Simulation summary

At the GFN1-xTB (tight binding) level, Nb (Fddd, No. 70) (remark: doubtful: it relaxed to a cell whose proportions differ from the given one's by over 8%) shows an energy relative to bcc of 73.84 meV/atom.
At the PET-OMAD-S (machine-learned potential) level, hcp V (P6$_{3}$/mmc, No. 194) shows an energy relative to bcc of 269.1 meV/atom.
At the RPA@r2SCAN level, hcp Ba (P63/mmc) (started as Cmcm) (remark: doubtful: it includes the strain energy of another functional's geometry) shows an energy relative to bcc of 14.92 meV/atom.